We ran GGA-PBEsol on the (11$\bar{2}$0) face of MgScS$_2$ [R$\bar{3}$m] (3.6 Å thick film) and found that its density of states within about 0.2 eV of the Fermi energy is 0.890 states/eV per atom. When a barium-on-strontium substitution in Sr$_2$IrPt$_3$Ge$_4$ [C222] (substitution level 1/6) is calculated with r²SCAN, the density of states within about 0.4 eV of the Fermi energy is 0.444 states/eV per atom. When the (001) face of WTi$_3$O$_8$ [Immm] (10.0 Å thick film) is calculated with GGA-PBEsol, the density of states within about 0.2 eV of the Fermi energy is 0.496 states/eV per atom, the spin polarisation near the Fermi level is 13.97 % and the max. atomic spin moment m$_s$ is 0.483 μ_B. We ran r²SCAN-L on a phosphorus-on-carbon substitution (site 2 of 2) in HfTi$_7$C$_2$N$_2$ [Pmm2] (substitution level 1/8) and found that its density of states within about 0.4 eV of the Fermi energy is 0.569 states/eV per atom. When neutral indium on the zirconium site in Sc$_5$ZrIn$_4$ [P4/mmm] (simulation box of 40 atoms) is calculated with r²SCAN, the density of states within about 0.4 eV of the Fermi energy is 0.825 states/eV per atom. We ran HSE on a beryllium-on-silicon substitution in TaSi$_2$ [P3$_1$12] (substitution level 1/18) and found that its density of states within about 0.4 eV of the Fermi energy is 0.225 states/eV per atom. When the (101) surface of Ta5Nb4Ru [P4/mmm] (9.5 Å film) is calculated with r²SCAN+SOC, the electron work function is 3.53 eV. We ran MACE-MPA-0+D3(BJ) (machine-learned potential) on neutral phosphorus on the boron site in Al$_3$BP$_2$As$_2$ [Pmm2] (supercell size: 72 atoms, reference: pure elements) and found that its E$_{form}$ is -0.04 eV. We ran mBEEF on a titanium-on-zirconium substitution in HfZrSbAs [P6$_3$mc] (substitution level 1/8) (remark: doubtful: it includes the strain energy of another functional's geometry) and found that its substitutional energy is 0.72 eV. When a neutral palladium vacancy (next to 4 Cu, 6 Pd and 4 Zn) in Pd$_3$CuZn$_2$ [P4/mmm] (simulation box of 24 atoms) is calculated with GGA-PBEsol, the density of states within about 0.4 eV of the Fermi energy is 0.299 states/eV per atom. We ran HSE on the (010) face of Li$_2$PbGeS$_3$Se [Cm] (13.8 Å thick film) and found that its calculated E$_g$^dir is 2.959 eV. We ran r²SCAN on a palladium-on-platinum substitution (8-fold site) in LaPt$_4$Ga$_6$ [P$\bar{6}$m2] (substitution level 1/12) and found that its a-axis length is 7.373 angstrom, its c-axis length is 4.046 angstrom, its mean distance between the dopant and its 8 nearest neighbours is 2.676 angstrom and its volume change per atom is -0.004 %. When a rhenium-on-germanium substitution in cristobalite-like GeSe$_2$ [I$\bar{4}$2d] (substitution level 1/10) is calculated with vdW-DF2, the net spin magnetic moment per cell is 1 μ_B and the max. atomic spin moment m$_s$ is 0.508 μ_B. When a nickel-on-iron substitution in Sr$_2$FeNbO$_6$ [Fm$\bar{3}$m] (substitution level 1/4) is calculated with r²SCAN (remark: not the ground state), the substitutional energy is 1.73 eV. We ran HSE on the (100) surface of Pd7InGe2 [I4/mmm] (6.0 Å film) and found that its electron work function is 4.76 eV. When the (0001) face of Co$_3$Ni [P6$_3$/mmc] (7.9 Å thick film) is calculated with HISS (remark: doubtful: the cells may be in different spin or electronic states, so their differences needn't come from the stated change), the net magnetization is 1.68 μ_B/atom. We ran r²SCAN on Hf5ZrN5 [C2/m] and found that its a-axis length is 10.10 angstrom, its b is 4.578 angstrom and its c-axis length is 6.376 angstrom. When the (001) surface of Sr2SiF8 [C2/m] (8.7 Å film) is calculated with HSE, the surface energy is 0.50 J/m2. When a neutral Mn-on-Ge antisite in a sheet of Mn2GeI6 (36-atom cell) is calculated with HSE (remark: not the ground state), the calculated widest band gap in the vicinity of the Fermi level is 3.628 eV, the calculated HOMO-LUMO energy gap ΔE$_{HL}$ is 3.628 eV, the net spin magnetic moment per cell is 45 μ_B and the max. atomic spin moment m$_s$ is 4.720 μ_B. We ran r²SCAN+SOC on Cs$_2$PbF$_6$ [P$\bar{3}$m1] (remark: doubtful: it includes the strain energy of another functional's geometry) and found that its heat of formation is -2.62 eV/atom. When Cu2BiO4 [I41/a] is calculated with HSE, the density of states within about 0.4 eV of the Fermi energy is 0.173 states/eV per atom, the spin polarisation near the Fermi level is 91.73 % and the max. atomic spin moment m$_s$ is 0.483 μ_B. We ran SevenNet-0 (machine-learned potential) on neutral aluminum on the gallium site in Sc$_3$GaAl$_2$N$_6$ [P$\bar{3}$m1] (supercell size: 48 atoms, reference: pure elements) and found that its E$_{form}$ is -2.32 eV. We ran r²SCAN on the (110) surface of PdCuAl2 [Fm-3m] (8.5 Å film) and found that its surface energy is 1.26 J/m2. We ran GGA-PBEsol on the (100) face of WTiO$_4$ [P2$_1$2$_1$2] (9.3 Å thick film) and found that its electron affinity χ is 5.09 eV. When a silver-on-palladium substitution in KNaPdSe$_2$ [Cmc2$_1$] (substitution level 1/6) is calculated with DFT-LDA, the net spin magnetic moment per cell is 0.943 μ_B and the max. atomic spin moment m$_s$ is 0.159 μ_B. When Mg$_4$Si$_4$SeO$_{11}$ [P1] (middle impurity pair) is calculated with LAK (remark: doubtful: it includes the strain energy of another functional's geometry), the E$_{int}$ of the pair (< 0 for attraction) is -4.713 eV. We ran GGA-PBEsol on K2Zn2ScInCl12 [C2] and found that its mean atomic volume is 27.3 A^3/atom. When an antimony-on-yttrium substitution in 2H-YCuO$_2$ [P6$_3$/mmc] (substitution level 1/8) is calculated with HSE, the substitutional energy is 7.33 eV. We ran HSE on LuAlHF$_5$ [I4mm] and found that its heat of formation is -3.36 eV/atom. We ran GGA-PBEsol on Er substituting for Mg in ilmenite-type MgGeO3 [R-3] (1 in 8) and found that its a-axis length is 5.022 angstrom, its c-axis length is 13.94 angstrom, its mean distance between the dopant and its 6 nearest neighbours is 2.258 angstrom and its volume change per atom is 3.674 %. When the (100) face of Cs$_2$NiBr$_5$ [I4mm] (7.5 Å thick film) is calculated with vdW-DF-C09 (remark: doubtful: it includes the strain energy of another functional's geometry), the surface energy is 0.26 J/m2. We ran SCAN+rVV10 on BeCu2Br4 [I-42m] (remark: doubtful: it includes the strain energy of another functional's geometry) and found that its heat of formation is -0.81 eV/atom.